crystal & space group & case & functional & remark & result \\
\hline
Co2PtPdSi2 & P-4m2 & - & SCAN & - & DOS within ~0.4 eV of E$_{F}$ 0.463 states/eV per atom \\
Hf4Co7Ge6 & Im-3m & Zr substituting for Hf, 25% Zr & rSCAN & - & DOS within ~0.4 eV of E$_{F}$ 0.433 states/eV per atom \\
IrO$_{2}$ (iridium oxide) & P4$_{2}$/mnm, #136 & neutral vacancy on the oxygen sublattice, 24-atom supercell & PBEsol & - & DOS within ~0.4 eV of E$_{F}$ 0.469 states/eV per atom \\
Hf2Mo2C3 & R3m & neutral Mo vacancy (6-fold site), 28-atom cell & PBEsol & - & DOS within ~0.4 eV of E$_{F}$ 0.478 states/eV per atom \\
YRu3B2 & P6/mmm & - & r2SCAN & - & DOS within ~0.4 eV of E$_{F}$ 0.646 states/eV per atom \\
KLaMoO4 & P4/nmm & - & PBEsol & - & DOS within ~0.4 eV of E$_{F}$ 0.462 states/eV per atom; degree of spin polarisation around E$_{F}$ 39.71 %; maximum atom-resolved spin moment 0.456 μB \\
ZrBr3 & P63/mcm & neutral Zr vacancy, 24-atom cell & LDA & doubtful: the average over energy may be far from the value at the Fermi level itself, and can even change the other way & DOS within ~0.4 eV of E$_{F}$ 0.026 states/eV per atom \\
HfCoNiSi$_{2}$ & C2/m, #12 & - & r2SCAN & - & DOS within ~0.4 eV of E$_{F}$ 0.585 states/eV per atom \\
orthorhombic osmium diboride & Pmmn, #59 & manganese replacing osmium, site fraction 1/8 & r2SCAN & - & DOS within ~0.4 eV of E$_{F}$ 0.210 states/eV per atom \\
HfZrTiN$_{3}$ & P3m1, #156 & - & r2SCAN & - & DOS within ~0.4 eV of E$_{F}$ 0.338 states/eV per atom \\
CoNi$_{3}$Si$_{8}$ & Pmmm, #47 & neutral vacancy on the nickel sublattice (site 1 of 2), 24-atom supercell & r2SCAN & - & DOS within ~0.4 eV of E$_{F}$ 0.225 states/eV per atom \\
AlB$_{2}$ (aluminum diboride) & P6/mmm, #191 & zinc replacing aluminum, site fraction 1/18 & PBEsol & doubtful & DOS within ~0.4 eV of E$_{F}$ 0.103 states/eV per atom \\
PtPdTe$_{2}$S$_{2}$ & Pm, #6 & - & rev-vdW-DF2 & - & DOS within ~0.4 eV of E$_{F}$ 0.378 states/eV per atom \\
TiTaAl$_{6}$ & Cmmm, #65 & in-plane biaxial strain of +1.5%, (001)-oriented, i.e. {110} in the tetragonal setting & PBE & - & DOS within ~0.4 eV of E$_{F}$ 0.315 states/eV per atom \\
PtNiAl$_{2}$ & I4/mmm, #139 & - & LDA & - & DOS within ~0.4 eV of E$_{F}$ 0.405 states/eV per atom \\
HfRh3 & Pm-3m & Sc substituting for Hf, 1 in 8 & PBE & - & DOS within ~0.4 eV of E$_{F}$ 0.935 states/eV per atom \\
TiN (titanium nitride) & - & bismuth replacing titanium, site fraction 1/16 & revPBE & - & DOS within ~0.4 eV of E$_{F}$ 0.383 states/eV per atom \\
TiCoSi & P$\bar{6}$2m, #189 & arsenic replacing silicon (next to 6 Co and 3 Ti), As doping level: 16.7% & PBE & - & DOS within ~0.4 eV of E$_{F}$ 0.787 states/eV per atom \\
CsAgF$_{3}$ perovskite & - & oxygen replacing fluorine (5-fold site), O doping level: 16.7% & TPSS & - & DOS within ~0.4 eV of E$_{F}$ 0.462 states/eV per atom \\
V2H & C2/m & - & PBE & - & DOS within ~0.4 eV of E$_{F}$ 0.704 states/eV per atom \\
TaNbSi$_{4}$ & P2, #3 & - & PBEsol & - & DOS within ~0.4 eV of E$_{F}$ 0.313 states/eV per atom \\
L12 PdPt$_{3}$ & - & - & PBE & doubtful & DOS within ~0.4 eV of E$_{F}$ 1.561 states/eV per atom; ΔE$_{mix}$ vs. Fm$\bar{3}$m Pt and Fm$\bar{3}$m Pd -23.25 meV atom⁻¹ \\
CoRuSi$_{4}$ & P4/mmm, #123 & - & LDA & - & DOS within ~0.4 eV of E$_{F}$ 0.419 states/eV per atom \\
Rh$_{2}$P (dirhodium phosphide) & Fm$\bar{3}$m, #225 & neutral vacancy on the phosphorus sublattice, 24-atom supercell & PBE & - & DOS within ~0.4 eV of E$_{F}$ 0.605 states/eV per atom \\
W$_{2}$NiAl$_{5}$ & P4/mmm, #123 & neutral antisite aluminum on the tungsten sublattice (next to 8 Al and 4 Ni), 32-atom supercell & PBEsol & - & DOS within ~0.4 eV of E$_{F}$ 0.392 states/eV per atom; maximum atom-resolved spin moment 0.000 μB \\
HfTi$_{4}$N$_{5}$ & R$\bar{3}$m, #166 & - & PBE & - & DOS within ~0.4 eV of E$_{F}$ 0.394 states/eV per atom \\
Pd$_{8}$In$_{2}$Se & P4/mmm, #123 & - & PBEsol & - & DOS within ~0.4 eV of E$_{F}$ 0.357 states/eV per atom \\
TaNb$_{2}$CN$_{2}$ & Immm, #71 & - & vdW-DF-cx & - & DOS within ~0.4 eV of E$_{F}$ 0.434 states/eV per atom \\
L12 Pd$_{3}$Au & - & - & PBEsol & doubtful & DOS within ~0.4 eV of E$_{F}$ 1.152 states/eV per atom; ΔE$_{mix}$ vs. Fm$\bar{3}$m Au and Fm$\bar{3}$m Pd -63.40 meV atom⁻¹ \\
Ti4GeSi7 & C2 & Al substituting for Si (site 5 of 5), 14.3% Al & PBEsol & - & DOS within ~0.4 eV of E$_{F}$ 0.450 states/eV per atom \\
NiPtCo2O4 & P2/m & - & PBE & - & DOS within ~0.4 eV of E$_{F}$ 0.453 states/eV per atom; degree of spin polarisation around E$_{F}$ -2.69 % \\
Y$_{10}$Ge$_{3}$Si$_{3}$ & P$\bar{6}$2m, #189 & - & PBE & - & DOS within ~0.4 eV of E$_{F}$ 0.645 states/eV per atom \\